Within r²SCAN+U+rVV10, trigonal KMnFeCl$_{6}$ [P312] is found to have a nearest-neighbour Fe–Cl distance of 2.40 Å, a nearest-neighbour Mn–Cl distance of 2.52 Å and a nearest-neighbour K–Cl distance of 3.08 Å.
Within r²SCAN+SOC, monoclinic As$_{2}$O$_{3}$ [P2$_{1}$] is found to have a r2SCAN band gap with spin-orbit coupling of 3.51 eV. Measurements on As2O3 (phase not stated) find a band gap of 4.0 eV (approximate value).
Within r²SCAN+SOC, monoclinic NaPb$_{2}$ScCl$_{8}$ [P2/m] is found to have a hole-band spin splitting of 0.00 meV, a k-linear spin-splitting coefficient of the valence band of 0.00 eV Å, a CB spin splitting of 0.00 meV and a SOC-induced spin-splitting parameter α (conduction band) of 0.00 eV Å.
orthorhombic Ba$_{2}$Pd$_{5}$Cu$_{5}$ [Pmmm] was studied in r2SCAN, where its imaginary dielectric function ε$_{2}$ (interband only) at 0.5 eV equals 12, its imaginary dielectric function ε$_{2}$ (interband only) at 0.75 eV equals 16, its imaginary dielectric function ε$_{2}$ (interband only) at 1 eV equals 20, its imaginary dielectric function ε$_{2}$ (interband only) at 1.25 eV equals 24, its imaginary dielectric function ε$_{2}$ (interband only) at 1.5 eV equals 23 and its imaginary dielectric function ε$_{2}$ (interband only) at 2 eV equals 16.
hexagonal ZrCoAl [P$\bar{6}$2m] was studied in r2SCAN, where its Zr-site V$_{zz}$ equals 3.67 ×10²¹ V/m², its asymmetry parameter η of the Zr EFG tensor equals 0.66, its Zr quadrupolar coupling magnitude equals 15.6 MHz, its maximum zirconium nuclear quadrupole resonance (NQR) frequency equals 4.37 MHz, its Al-site V$_{zz}$ equals 0.94 ×10²¹ V/m² and its asymmetry parameter η of the Al EFG tensor equals 0.33.
Within r²SCAN+rVV10, Ag6ReBr12 [R-3] is found to have a resistivity × MFP, worst axis of 231 ×10⁻¹⁶ Ω m² and a degree of spin polarization of the current of 81 %.
Within r²SCAN+U, Cu6CoO8 [Fm-3m] is found to have a density of electronic states at ε$_{F}$ of 0.23 per eV per atom.
Within r2SCAN, Pd5CuBi2 [Pmma] is found to have an average QTAIM charge of Pd of -0.26 e, an average QTAIM charge of Cu of 0.18 e and an average QTAIM charge of Bi of 0.57 e.